Calculated properties

compound & symmetry & functional & result \\
\hline
Sc$_{2}$RuCo & Fm$\bar{3}$m & vdW-DF3-opt1 & volume 15.3 Å³ per atom \\
GaAl$_{3}$N$_{2}$As$_{2}$ & P3m1 & r²SCAN & lowest optical phonon at the zone centre (negative if imaginary) 61.78 cm⁻¹ \\